Calculated properties

ωB97M-V//r²SCAN+rVV10 gives the reaction [C8H17O3P]H* + Ru(EtCp)2 → [C8H17O3P]Ru(EtCp)* + EtCpH (Ru(EtCp)2 = bis(ethylcyclopentadienyl)ruthenium) at a full inhibitor layer of octylphosphonic acid (bound by OctPO3H2 + NH2* → PC8H18O3* + NH3; 4.3 per nm²), less one molecule per cell, on amorphous Si3N4 with 4.3 NH2 and 4.3 NH per nm² (1.16 nm² cell) (remark: not checked against measurements; from a constrained structure, not a true saddle; its edge-sharing tetrahedra may be unusually reactive; one patch of a glass that a learned potential made; the reference layer relaxed to a lower form; the slab has a lower form) a ΔE‡ relative to the separated reactants of 1.19 eV and a reaction barrier from the adsorbed state of 1.92 eV.
r²SCAN+rVV10 gives the reaction C6H18NSi2* + H2 → SiMe3(NHSiMe3) + H* at a full inhibitor layer of hexamethyldisilazane (bound by SiMe3(NHSiMe3) → Si2C6H18N* + ½ H2; 1.9 per nm²) on bare Ru(0001) (1.57 nm² cell) (remark: this method missed its lab check on layers' densities and losses; a barrierless path may exist; a higher saddle may lie on the way) a ΔE‡ relative to the separated reactants of 0.10 eV and a highest barrier measured from an on-path minimum of 1.30 eV.
optB88-vdW//r²SCAN+rVV10 gives the reaction MoO2Cl2 → MoO2Cl2* (between the inhibitors) at a full inhibitor layer of octylphosphonic acid (bound by OctPO3H2 → PC8H18O3* + ½ H2; 5.9 per nm²), less one molecule per cell, on bare Mo(110) slab (slab cell with a surface area of 1.54 nm²) (remark: not checked against measurements; the reference layer relaxed to a lower form; the top may be a constrained point on the way into the layer) a ΔE‡ relative to the separated reactants of 0.46 eV and a reaction barrier from the adsorbed state of 1.44 eV.
rev-vdW-DF2//r²SCAN+rVV10 predicts that the reaction O-H* + HfCl4 → O-HfCl3* + HCl at a full inhibitor layer of butyl(dimethylamino)dimethylsilane (bound by SiMe2(nBu)(NMe2) + H* → SiC6H15* + C2H7N; 2.5 per nm²) on amorphous HfO2 with 6.7 OH/nm² (slab cell with a surface area of 1.19 nm²) (remark: not checked against measurements; one patch of a glass that a learned potential made; the top may be a constrained point on the way into the layer) has a ΔE‡ relative to the separated reactants of 1.35 eV and a TS energy on the inhibited surface relative to that on the uninhibited surface, each at its best site of 2.67 eV.